At the PBEsol level, a 2D sheet of In2TeS shows an alloy formation energy referenced to the corresponding InS and InTe sheets of 5.383 meV atom⁻¹.